LAK ΔSCF on r²SCAN geometries gives amorphous In-Ga-Zn oxide (In:Ga:Zn = 2:3:1) (defect-free, quenched sample 7) (remark: such values missed their lab check; a learned potential made the glass) a change in the mean binding-energy difference O 1s less In 3d (relative to crystalline In2O3) of 0.10 eV, a change in the mean binding-energy difference O 1s less Ga 2p (relative to crystalline β-Ga2O3) of -0.26 eV and a change in the mean binding-energy difference O 1s less Zn 2p (relative to crystalline ZnO) of -0.29 eV. HSE06 ΔSCF on r²SCAN geometries gives amorphous indium gallium zinc oxide with an atomic ratio of In:Ga:Zn = 1:3:6 (quenched sample no. 7, free of defects) (remark: such values missed their lab check; a learned potential made the glass) a change in the mean binding-energy difference O 1s less In 3d (relative to crystalline In2O3) of 0.30 eV, a change in the mean binding-energy difference O 1s less Ga 2p (relative to crystalline β-Ga2O3) of -0.15 eV and a change in the mean binding-energy difference O 1s less Zn 2p (relative to crystalline ZnO) of -0.24 eV. LAK ΔSCF on r²SCAN geometries gives amorphous In-Ga oxide (In:Ga = 1:2) (defect-free, quenched sample 3) (remark: such values missed their lab check; a learned potential made the glass) a change in the mean binding-energy difference O 1s less In 3d (relative to crystalline In2O3) of 0.23 eV and a change in the mean binding-energy difference O 1s less Ga 2p (relative to crystalline β-Ga2O3) of -0.31 eV. r²SCAN ΔSCF gives amorphous In-Zn oxide (In:Zn = 2:1) (defect-free) (remark: such values missed their lab check; a learned potential made the glass) a change in the mean binding-energy difference O 1s less In 3d (relative to crystalline In2O3, mean over 8 quenched samples) of -0.12 eV, a change in the mean binding-energy difference O 1s less In 3d (relative to crystalline In2O3, lowest of 8 quenched samples) of -0.18 eV, a change in the mean binding-energy difference O 1s less In 3d (relative to crystalline In2O3, highest of 8 quenched samples) of -0.05 eV, a scatter (1σ) of the change in the mean binding-energy difference O 1s less In 3d (over 8 quenched samples) of 0.04 eV, a change in the mean binding-energy difference O 1s less Zn 2p (relative to crystalline ZnO, mean over 8 quenched samples) of -0.53 eV and a change in the mean binding-energy difference O 1s less Zn 2p (relative to crystalline ZnO, lowest of 8 quenched samples) of -0.63 eV. LAK ΔSCF on r²SCAN geometries gives amorphous indium gallium zinc oxide with an atomic ratio of In:Ga:Zn = 5:1:6 (pristine) (remark: such values missed their lab check; a learned potential made the glass) a change in the mean binding-energy difference O 1s less In 3d (relative to crystalline In2O3, highest of 7 quenched samples) of -0.01 eV, a scatter (1σ) of the change in the mean binding-energy difference O 1s less In 3d (over 7 quenched samples) of 0.03 eV, a change in the mean binding-energy difference O 1s less Zn 2p (relative to crystalline ZnO, mean over 7 quenched samples) of -0.46 eV, a change in the mean binding-energy difference O 1s less Zn 2p (relative to crystalline ZnO, lowest of 7 quenched samples) of -0.58 eV, a change in the mean binding-energy difference O 1s less Zn 2p (relative to crystalline ZnO, highest of 7 quenched samples) of -0.36 eV and a scatter (1σ) of the change in the mean binding-energy difference O 1s less Zn 2p (over 7 quenched samples) of 0.08 eV.